First-principles data

crystal  system  functional  remark  ¹⁷O quadrupolar coupling constant C_Q [MHz]
amorphous InGaZnO4 (cooled at 270 K/ps)  O atom (bonded to 3 Zn at 1.87 to 1.91 Å), defect-free, quenched sample 5  LAK on r²SCAN geometries  such values missed their lab check; a learned potential made the glass  4.52